Computed values

* COOH adsorbed on Mo(110) already carrying 10.7 O adatoms per square nanometre, slab cell with a surface area of 1.12 nm²: rev-vdW-DF2 (remark: the layer has a lower arrangement that the search missed) nearest-neighbour O_ads–Mo_surf distance 2.22 Å, nearest-neighbour C_ads–Mo_surf distance 2.14 Å, longest O–C bond in the adsorbed species 1.34 Å, O–H bond length in the adsorbate 0.99 Å